Simulation summary

Si, vacancy-Sn pair (V_{Si}–Sn_{Si}), in its lowest form at each charge | HSE06 | minimum principal component of the elastic dipole tensor, charge state +1, Fermi level at the valence band maximum (positive for expansion) -16.0 eV | intermediate principal value of the elastic dipole tensor (positive = expansive) for charge state +1, Fermi level at the VBM -3.9 eV | largest principal value of the elastic dipole tensor in charge state +1 with the Fermi level at the VBM (positive for lattice expansion) 1.3 eV
4H-SiC [P63mc], Ag on Si's site, in its lowest form at each charge | DD-r2SCAN (remark: not checked against measurements) | minimum principal component of the elastic dipole tensor for q = 0 (positive = expansive) 12.9 eV | P2 (q = 0), elastic dipole tensor eigenvalue with P1 ≤ P2 ≤ P3 (positive for expansion) 12.9 eV | maximum eigenvalue of the elastic dipole tensor Pij for q = 0 (positive = expansive) 13.2 eV
wurtzite GaN [P63mc], interstitial Ga, in its lowest form at each charge | r2SCAN (remark: not checked against measurements) | minimum principal component of the elastic dipole tensor, charge state +1, Fermi level at the valence band maximum (positive for expansion) 15.0 eV | intermediate principal value of the elastic dipole tensor (positive = expansive) for charge state +1, Fermi level at the VBM 21.9 eV | largest principal value of the elastic dipole tensor in charge state +1 with the Fermi level at the VBM (positive for lattice expansion) 37.1 eV
Nb, B interstitial, in the lowest form on its migration path | RPBE (remark: the same calculation in PBEsol missed its lab check) | lowest principal value of the force dipole tensor (positive when it dilates the crystal) 8.9 eV | middle principal value of the elastic dipole tensor Pij (positive = expands the crystal) 8.9 eV | largest eigenvalue of the defect force-dipole tensor (positive when the defect expands the lattice) 16.2 eV